DFT results

| Compound | Case | Functional | Remark | Result |
|---|---|---|---|---|
| w-ZnO:Mg with Mg at 25% of cation sites | zero pressure, one Zn36Mg12O48 SQS | DFT-HSE06 | not checked against measurements | kt² 9.7 % |
| distorted, bare (100) slab of cubic TaN | B atom (in B2H6; bonded to 4 H, and to Ta of the surface) of reacted B2H6 (rearranged), areal coverage of 0.65 per square nanometer | r2SCAN+rVV10 | the thin slab distorts; the surface is metastable, as it has a lower form; other products may be lower | length of the shortest boron–hydrogen bond 1.19 angstrom; maximum B–H bond length 1.29 angstrom; adsorbate–surface B–Ta bond length 2.92 angstrom; height relative to the topmost heavy atom of the surface before adsorption 2.3 angstrom |
| (41-54)-twin boundary in WC-prototype MoP | - | DFT-PBEsol | not checked against measurements | specific grain boundary energy 1.821 J/m2 |
| single gas-phase pair of neutral Mg and Sb atoms | lowest state found, referenced to the free atoms | scalar-relativistic PBE0 | not checked against measurements | interatomic potential energy U(r) at r = 2 Å 2.126 eV; interatomic potential energy U(r) at r = 2.2 Å 0.523 eV; interatomic potential energy U(r) at r = 2.4 Å -0.134 eV; interatomic potential energy U(r) at r = 2.6 Å -0.486 eV |